formula  space group  system  functional  remark  result
cubic AlPd3  Pm-3m  -  LAK  -  density of states within about 0.2 eV of the Fermi energy 0.750 states/eV per atom; avg. Fermi velocity vF 3.665 10⁵ m/s
Ti3VCo4  P4/mmm  -  DFT (PBEsol)  -  density of states within about 0.2 eV of the Fermi energy 1.059 states/eV per atom; spin polarization near EF 34.11 %; maximum site-projected spin moment 1.059 μB
monoclinic InAuAs2  C2/m  -  DFT (r2SCAN)  -  density of states within about 0.2 eV of the Fermi energy 0.226 states/eV per atom; avg. Fermi velocity vF 9.135 10⁵ m/s
orthorhombic FeCoNi3  Imm2  -  DFT (r2SCAN)  -  density of states within about 0.2 eV of the Fermi energy 0.656 states/eV per atom; spin polarization near EF -58.32 %; maximum site-projected spin moment 3.016 μB
MnFe3In4  P4/mmm  -  DFT-LDA  doubtful: it relaxed to a cell whose proportions differ from the given one's by over 8%  density of states within about 0.2 eV of the Fermi energy 1.308 states/eV per atom; spin polarization near EF -58.68 %; Voigt–Reuss–Hill shear modulus 39.31 GPa; E_VRH 104.4 GPa; elastic stiffness constant C11 130.8 GPa; elastic stiffness constant C12 85.14 GPa
trigonal CoCu2  P-3m1  -1.5% biaxial strain in the (0001) plane  DFT (PBEsol)  -  density of states within about 0.2 eV of the Fermi energy 0.758 states/eV per atom; avg. Fermi velocity vF 3.980 10⁵ m/s; spin polarization near EF -52.44 %; maximum site-projected spin moment 1.461 μB; magnetocrystalline anisotropy per atom (positive favours an easy axis over an easy plane) 0.013 meV atom⁻¹; Ku 0.190 MJ/m³
monoclinic SrNiCuAu  Pm  +1% biaxial strain in the (100) plane  DFT (r2SCAN)  -  density of states within about 0.2 eV of the Fermi energy 0.465 states/eV per atom; energy relative to the unstrained structure 1.283 meV atom⁻¹; average in-plane stress (tensile positive) 1.038 GPa
monoclinic ZrNbS4  P2/m  -  HSE06+D3(BJ)  -  density of states within about 0.2 eV of the Fermi energy 0.322 states/eV per atom